PBEsol+SOC gives the (101̄0) surface plane of La₃FeAl₃Si₂ (P6̄2m) (6.1 Å film) a density of states within about 0.2 eV of the Fermi level of 0.966 states/eV per atom, a largest spin moment on one atom of 1.760 μB and a largest orbital moment on one atom, in size of 0.074 μB.
GGA-PBEsol gives CeAl₂Ge₂ (P3̄m1) a volume of 21.1 Å³/atom.